Calculated properties

When bulk layered hexagonal (P63/mmc) GaN is calculated with LDA on r²SCAN+rVV10 geometries (remark: not checked against measurements), the E_rel (ref. bulk WZ, P63mc) is 486.9 meV per cation.